DFT results

tetragonal Y2Ir3AuSi4 [No. 115] by DFT-r2SCAN => avg. Bader vol. (Y) 14.6 Å³, avg. Bader vol. (Ir) 24.7 Å³, avg. Bader vol. (Au) 21.1 Å³, avg. Bader vol. (Si) 11.5 Å³
PrOs4P12 [Im-3] by DFT-r2SCAN => avg. Bader vol. (Pr) 18.1 Å³, avg. Bader vol. (Os) 16.5 Å³, avg. Bader vol. (P) 15.2 Å³
monoclinic Y2Pd2Cu3 [No. 12] by DFT-r2SCAN => avg. Bader vol. (Y) 15.2 Å³, avg. Bader vol. (Pd) 21.9 Å³, avg. Bader vol. (Cu) 16.1 Å³
K4Bi2O5 [P-1] by DFT-r2SCAN => avg. Bader vol. (K) 20.3 Å³, avg. Bader vol. (Bi) 27.4 Å³, avg. Bader vol. (O) 18.2 Å³
LaWO4F [C2/m] by DFT-r2SCAN => avg. Bader vol. (La) 18.1 Å³, avg. Bader vol. (W) 11.9 Å³, avg. Bader vol. (O) 18.2 Å³, avg. Bader vol. (F) 17.7 Å³
triclinic Re2OBr8 [No. 2] by r2SCAN+rVV10 => avg. Bader vol. (Re) 13.6 Å³, avg. Bader vol. (O) 12.3 Å³, avg. Bader vol. (Br) 33.2 Å³
cubic HfCo4Ni [No. 216] by DFT-r2SCAN => avg. Bader vol. (Hf) 12.7 Å³, avg. Bader vol. (Co) 12.1 Å³, avg. Bader vol. (Ni) 13.2 Å³
monoclinic C8H5FO4 [No. 11] by r2SCAN+rVV10 => avg. Bader vol. (C) 8.4 Å³, avg. Bader vol. (H) 4.3 Å³, avg. Bader vol. (O) 18.0 Å³, avg. Bader vol. (F) 14.9 Å³
orthorhombic K2NaCaBr5 [No. 36] by r2SCAN+rVV10 => avg. Bader vol. (K) 22.1 Å³, avg. Bader vol. (Na) 9.9 Å³, avg. Bader vol. (Ca) 13.9 Å³, avg. Bader vol. (Br) 43.4 Å³
monoclinic C7H13BF3N [No. 11] by r2SCAN+rVV10 => avg. Bader vol. (C) 7.8 Å³, avg. Bader vol. (H) 5.9 Å³, avg. Bader vol. (B) 1.1 Å³, avg. Bader vol. (N) 7.9 Å³, avg. Bader vol. (F) 15.6 Å³
Pd2TeSe3 [C2/m] by r2SCAN+rVV10 => avg. Bader vol. (Pd) 16.5 Å³, avg. Bader vol. (Te) 25.2 Å³, avg. Bader vol. (Se) 22.6 Å³
rhombohedral La2CSe [No. 166] by DFT-r2SCAN => avg. Bader vol. (La) 22.1 Å³, avg. Bader vol. (C) 22.6 Å³, avg. Bader vol. (Se) 32.7 Å³
ZrPd8Bi2 [P-1] by DFT-r2SCAN => avg. Bader vol. (Zr) 13.1 Å³, avg. Bader vol. (Pd) 17.1 Å³, avg. Bader vol. (Bi) 19.5 Å³
orthorhombic AgScGeS3 [No. 63] by DFT-r2SCAN => avg. Bader vol. (Ag) 21.5 Å³, avg. Bader vol. (Sc) 10.0 Å³, avg. Bader vol. (Ge) 17.5 Å³, avg. Bader vol. (S) 25.9 Å³
Ca10Al3Ti4Ta3Si10O50 [P-1] by DFT-r2SCAN => avg. Bader vol. (Ca) 11.8 Å³, avg. Bader vol. (Al) 3.2 Å³, avg. Bader vol. (Ti) 6.7 Å³, avg. Bader vol. (Ta) 8.8 Å³, avg. Bader vol. (Si) 2.8 Å³, avg. Bader vol. (O) 14.1 Å³
cubic Ta3Al2 [No. 213] by DFT-r2SCAN => avg. Bader vol. (Ta) 19.1 Å³, avg. Bader vol. (Al) 13.2 Å³
tetragonal Fr2CuF6 [No. 139] by DFT-r2SCAN => avg. Bader vol. (Fr) 39.3 Å³, avg. Bader vol. (Cu) 6.3 Å³, avg. Bader vol. (F) 15.5 Å³
monoclinic Mg8Ni2Pd [No. 12] by DFT-r2SCAN => avg. Bader vol. (Mg) 7.4 Å³, avg. Bader vol. (Ni) 42.9 Å³, avg. Bader vol. (Pd) 47.4 Å³
monoclinic Ba2BiPaS6 [No. 12] by r2SCAN+rVV10 => avg. Bader vol. (Ba) 28.5 Å³, avg. Bader vol. (Bi) 20.7 Å³, avg. Bader vol. (Pa) 18.4 Å³, avg. Bader vol. (S) 31.1 Å³
orthorhombic Cr3Cl5F [No. 65] by r2SCAN+U+rVV10 => avg. Bader vol. (Cr) 12.0 Å³, avg. Bader vol. (Cl) 28.0 Å³, avg. Bader vol. (F) 16.4 Å³
tetragonal Ti2NiPdCu2In2 [No. 115] by DFT-r2SCAN => avg. Bader vol. (Ti) 10.7 Å³, avg. Bader vol. (Ni) 15.7 Å³, avg. Bader vol. (Pd) 19.6 Å³, avg. Bader vol. (Cu) 14.6 Å³, avg. Bader vol. (In) 17.2 Å³
rhombohedral Sr2NBr [No. 166] by DFT-r2SCAN => avg. Bader vol. (Sr) 19.2 Å³, avg. Bader vol. (N) 23.2 Å³, avg. Bader vol. (Br) 36.5 Å³
orthorhombic LaMoB4 [No. 55] by DFT-r2SCAN => avg. Bader vol. (La) 17.9 Å³, avg. Bader vol. (Mo) 13.7 Å³, avg. Bader vol. (B) 9.5 Å³
tetragonal PbTiO4 [No. 109] by DFT-r2SCAN => avg. Bader vol. (Pb) 13.5 Å³, avg. Bader vol. (Ti) 7.1 Å³, avg. Bader vol. (O) 13.1 Å³